Simulation summary

DFT-HSE06 predicts that ordered CaSi₀.₅Ge₀.₅O₃ [Fm3̄m] (remark: doubtful: it includes the strain energy of another functional's geometry) has an energy of mixing from CaSiO3 and CaGeO3 in the Pm-3m structure of 0.938 meV/atom.